Computed values

the gas-phase reaction SiBr3Cl → SiBr3 + Cl; a collision-limit estimate on ωB97M-V//PBE0-D3(BJ) with Lindemann falloff (remark: not checked against measurements); log10 of an upper bound on the rate constant in s⁻¹ (300 °C, in 100 Pa of N2): -23.6
thermal atomic layer deposition of ruthenium from (p-cymene)(1,3-cyclohexadiene)ruthenium and N2H4 on the Ru(0001) surface, doses: 10 Pa for 2 s then 100 Pa for 10 s, with 5 s purges, chd: 1,3-cyclohexadiene, cymene: p-cymene; a mean-field microkinetic model on rev-vdW-DF2 (worse than guessing on published processes) (remark: this model missed its lab check; the model has no sink for the precursor's carbon, so any that stays limits growth; rests on which adsorbates are assumed to crowd each other; the precursor may go on decomposing, so the real window may end far lower; the film may be impure); lowest temperature of the ALD window (scanned from 50 to 400 °C): 375 °C
amorphous phase of W80P20, liquid-quenched; GGA-PBEsol (remark: a learned potential made the glass); density of states at the Fermi level: 0.65 states/(eV atom)
Ni1 Si1 (111) surface [Pnma, #62], outer planes as cut: Ni/Ni/Si/Ni at depths of 0.0/0.3/1.0/1.2 Å, axes: 5.2 × 3.4 × 5.6 Å; r2SCAN+rVV10//rev-vdW-DF2 (remark: not checked against measurements); work function: 4.53 eV; vs expt.: Ni1 Si1 (Pnma): work function = 4.82 eV
SiH3SiH2SiH2* on the Si-terminated RhSi(011) surface (MnP structure type, axes b < a < c); r2SCAN+rVV10//rev-vdW-DF2 (remark: the same calculation in rev-vdW-DF2 missed its lab check); formation energy (against SiH4(g) and H2(g)): -2.03 eV
the gas-phase reaction SiF4(NHMe2) → SiF4 + HNMe2; ωB97M-V//PBE0-D3(BJ) (remark: not checked against measurements); bond dissociation enthalpy at 298 K: 56.0 kJ/mol; Gibbs energy of reaction at 298 K and 1 bar: 8 kJ/mol; Gibbs energy of reaction at 500 K and 1 bar: -25 kJ/mol; Gibbs energy of reaction at 700 K and 1 bar: -58 kJ/mol
Y-doped antipolar orthorhombic Pbca ZrO2 with 6.25% Y on the cation sites and 1.56% charge-compensating O vacancies on the O sites, epitaxially strained to the (111) plane of the polar phase at +3% biaxial strain, in its own lowest-energy orientation, single Zr30Y2O63 SQS; r²SCAN (remark: not checked against measurements); shortest edge of the pseudocubic cell: 5.142 Å; middle edge of the pseudocubic cell: 5.183 Å; longest edge of the pseudocubic cell: 5.333 Å
Au2 Sn1 Y2 [P42/mnm, #136], r2SCAN-optimized geometry; GGA-PBEsol; product ρλ of resistivity and mean free path (constant mean free path, along a): 39.4 ×10⁻¹⁶ Ω m²; product ρλ of resistivity and mean free path (constant mean free path, along c): 15.2 ×10⁻¹⁶ Ω m²; product ρλ of resistivity and mean free path (constant mean free path, from the conductivity's mean over directions): 25.8 ×10⁻¹⁶ Ω m²